Calculated properties

According to LDA, zinc-blende GeC (No. 216) ((001) biaxial strain, ε = +3%) has a hole effective mass m_h* harmonically averaged over directions of 0.336 m0, an E(ε) − E(0) of 23.45 meV atom⁻¹ and an average in-plane normal stress (+ tensile, − compressive) of 10.13 GPa.
According to r2SCAN, Ga4SnSiO10 (No. 38) has a hole effective mass m_h* harmonically averaged over directions of 2.510 m0.
According to r2SCAN, Cu2InAlO4 (No. 12) ((001) biaxial strain, ε_∥ = +1%, ε_⊥ = 0) (remark: doubtful) has a hole effective mass m_h* harmonically averaged over directions of 2.965 m0.
At the PBE level, Sn2ZrTiO6 (P4mm) shows a hole effective mass m_h* harmonically averaged over directions of 0.541 m0.
At the PBE+D3(BJ) level, Ga3AlP4 (No. 25) (uniaxially strained by -3% along [001], zero transverse strain) shows a hole effective mass m_h* harmonically averaged over directions of 0.263 m0, an E(ε) − E(0) of 7.906 meV atom⁻¹ and a σ (uniaxial, tension positive) of -4.060 GPa.
At the PBE level, ZnCdW2O8 (P2) (-1.6% uniaxial strain along [100]) (remark: doubtful) shows a hole effective mass m_h* harmonically averaged over directions of 1.227 m0.
According to r2SCAN, Sr2ZrTiO6 (No. 38) has a hole effective mass m_h* harmonically averaged over directions of 1.411 m0.
At the mBJ level, Sn2GeSiO8 (No. 5) (remark: doubtful) shows a hole effective mass m_h* harmonically averaged over directions of 7.672 m0.